compound	space group	system	theory	remark	E_surf [J/m²]
delta-Ni2Al3	-	(01-11) surface, ISPIN = 1	r2SCAN meta-GGA	-	1.84
Ti4MnCu3Cd2	#99	(0 0 1) surface, ISPIN = 1	r2SCAN meta-GGA	-	0.82
Zr2Ni3Si4	#64	(1 0 1) surface, ISPIN = 1	r2SCAN meta-GGA	-	1.80
spinel cadmium thioaluminate	-	(3 1 1) surface, different surface termination	r2SCAN meta-GGA	perhaps lowered by a distortion	0.63
Li4ZnTeO6	Fddd	(011) surface	r2SCAN meta-GGA	-	0.83
naquite (iron monosilicide)	-	(1 1 0) surface	r2SCAN meta-GGA	-	2.10
Sc2BAs3O12	#176	(11-22) surface	r2SCAN meta-GGA	perhaps lowered by a distortion	0.97
Ti3GeN2	#194	(10-12) surface	r2SCAN meta-GGA	-	1.77
NaAgSc2O4	P-3m1	(01-12) surface	r2SCAN+rVV10	-	1.04
Sc3Ti4WTc4Ru4	#225	(1 0 0) surface	r2SCAN meta-GGA	-	2.61
GeI2 (germanium diiodide)	#176	(11-20) surface	r2SCAN+rVV10	perhaps lowered by a distortion	0.05
Ta8C5	#186	(10-10) surface	r2SCAN meta-GGA	-	2.71
CaNi2Ga2	#139	(1 0 4) surface	r2SCAN meta-GGA	-	1.15
ScCuSb	#216	(3 3 1) surface	r2SCAN meta-GGA	-	0.82
LiPtAl2	#225	(1 1 0) surface	r2SCAN meta-GGA	-	1.28
Ga2V4O9	#165	(01-11) surface	r2SCAN meta-GGA	-	1.50
Y7ScO12	#148	(0001) surface	r2SCAN meta-GGA	-	1.35
SnSi9	Cc	(11-1) surface	r2SCAN meta-GGA	may be polar	1.46
PdPbSn	#64	(2 1 0) surface	r2SCAN meta-GGA	-	0.56
Hg2SnGeAs4	I-4	(100) surface	r2SCAN+rVV10	-	0.64
V3O	#11	(1 0 0) surface	r2SCAN meta-GGA	-	1.77
PrNi2Sb2	#129	(1 1 2) surface, ISPIN = 1	r2SCAN meta-GGA	-	0.88
Rb4AsCl3	#4	(1 0 -1) surface	r2SCAN+rVV10	-	0.19
Pb2P2S6	P21/c	(110) surface	r2SCAN meta-GGA	-	0.15